Computed values

formula	symmetry	theory	result	measured
rhombohedral Zr2MnIr3 intermetallic	R-3m, No. 166	r2SCAN	density ρ 13.67 g/cm³; energy relative to competing phases 45 meV per atom; cohesive energy E_c 6.78 eV per atom; total density of states (TDOS) at E_F 0.82 per eV per atom	-
tetragonal Cd5OS4	I-4, No. 82	r2SCAN+rVV10	density ρ 5.13 g/cm³; energy relative to competing phases 43 meV per atom; cohesive energy E_c 3.01 eV per atom	-
cubic ReGe53 (rhenium germanide)	F-43m, No. 216	r2SCAN	density ρ 5.43 g/cm³; energy relative to competing phases 56 meV per atom; cohesive energy E_c 3.89 eV per atom; total density of states (TDOS) at E_F 0.09 per eV per atom	-
orthorhombic SrIn2O4 (strontium indium oxide)	Pnma, No. 62	r2SCAN	density ρ 6.81 g/cm³; energy relative to competing phases -65 meV per atom; cohesive energy E_c 4.81 eV per atom	-
monoclinic Y5Te7 (yttrium telluride)	C2/m, No. 12	r2SCAN	density ρ 5.72 g/cm³; energy relative to competing phases 44 meV per atom; cohesive energy E_c 4.69 eV per atom; total density of states (TDOS) at E_F 0.21 per eV per atom	-
LiCuIn2Te4	I-4	r2SCAN+rVV10	density ρ 5.40 g/cm³; energy relative to competing phases 6 meV per atom; cohesive energy E_c 3.15 eV per atom	-
cubic ordered MgTe0.25Se0.75	P-43m, No. 215	r2SCAN+rVV10	density ρ 3.45 g/cm³; energy relative to competing phases 35 meV per atom; cohesive energy E_c 3.56 eV per atom	-
AgGaTe2	I-42d	r2SCAN	density ρ 5.85 g/cm³; energy relative to competing phases -42 meV per atom; cohesive energy E_c 2.90 eV per atom	density = 6.05 g/cm³ (chalcopyrite, X-ray), cohesive energy = 2.81 eV per atom (mass spectrometry)
TlCaBr3	Cmcm	r2SCAN	density ρ 4.91 g/cm³; energy relative to competing phases -13 meV per atom; cohesive energy E_c 3.43 eV per atom	-
SrBi6V4O20	P-1	r2SCAN+U	density ρ 6.70 g/cm³; energy relative to competing phases -13 meV per atom	-
tetragonal CeRu2Ge2 (cerium ruthenium germanide)	I4/mmm, No. 139	r2SCAN	density ρ 8.87 g/cm³; energy relative to competing phases -66 meV per atom; cohesive energy E_c 5.58 eV per atom; total density of states (TDOS) at E_F 0.58 per eV per atom	-
roemerite (Fe3(SO4)4·14H2O)	-	r2SCAN+rVV10	density ρ 2.30 g/cm³; energy relative to competing phases -3 meV per atom; cohesive energy E_c 3.99 eV per atom; total density of states (TDOS) at E_F 0.23 per eV per atom	density = 2.199 g/cm³ (römerite, from unit cell)